Calculated properties

At the PBE level, CoFePd₂ (Pmm2) (lattice parameters set to Mn₂FeCo values) shows a density of states N(E) averaged over approximately EF ± 0.2 eV of 0.752 states/eV per atom, an average band velocity magnitude at EF of 3.325 10⁵ m/s, a spin polarization near the Fermi level of -37.08 %, a maximum spin magnetic moment on a single atom of 2.502 Bohr magnetons, a polarization-averaged intraband plasma energy of 5.861 eV and a (ρλ)_avg over directions of 7.625 10⁻¹⁶ Ω m². According to PBEsol, ordered PbSn₂S₁.₅Se₁.₅ (P2/m) (biaxially strained by -0.8% in the (001) plane) has a mean atomic volume of 25.5 Å3/atom. According to r2SCAN, Ti3SiO8 (C2/m) (on the lattice of Ge3SiO8) has a mean NN distance of 1.802 Å and a ⟨d⟩ from the Ti site to its 6 NNs of 1.905 Å. At the AM05 level, W₆Ti (Fmmm) (remark: doubtful: it includes the strain energy of another functional's geometry) shows an E_f of -0.03 eV/atom. According to PBE, AlNbO₄ (aluminum orthoniobate) (P2₁) has a calculated E_gap of 2.60 eV. According to HSE06, ordered Ge₀.₂₅Si₀.₇₅ (P6̄m2) (biaxially strained by -0.75% in the (112̄0) plane) has a calculated E_gap of 0.76 eV. At the HSEsol level, GeHfO₃ (Amm2) shows a calculated E_gap of 3.55 eV. According to PET-OMAD-S (machine-learned potential), Hf3BC2 (I4/mmm) (remark: without LO-TO splitting) has a highest-frequency Γ mode without LO–TO splitting of 630 cm^-1.